First-principles data

Formula; Space group; Theory; Result
AgCuHgSiS₄; I-4; a photodiode's simulation (drift-diffusion, with HSE06's gap and carriers and r²SCAN's spectrum); "PD bandwidth 4.25 GHz; bandwidth × quantum efficiency 1.99 GHz; saturation current density J_sat 2132.0 A/cm²"
CsScW₂O₈; P-3m1; a photodiode's simulation (drift-diffusion, with HSE06's gap and AMSET on r²SCAN's bands); "PD bandwidth 0.92 GHz; bandwidth × quantum efficiency 0.92 GHz; saturation current density J_sat 57.0 A/cm²; quantum efficiency at a wavelength of 193 nm 100 %"
ZnCN₂; R-3m; a photodiode's simulation (drift-diffusion, with HSE06's gap and AMSET on r²SCAN's bands); "PD bandwidth 1.19 GHz; bandwidth × quantum efficiency 1.19 GHz; saturation current density J_sat 108.54 A/cm²; quantum efficiency at a wavelength of 193 nm 100 %"
ZrGeO4; I41/a; a photodiode's simulation (drift-diffusion, with HSE06's gap and AMSET on r²SCAN's bands); "PD bandwidth 2.92 GHz; bandwidth × quantum efficiency 2.92 GHz; saturation current density J_sat 416.1 A/cm²; quantum efficiency at a wavelength of 193 nm 100 %"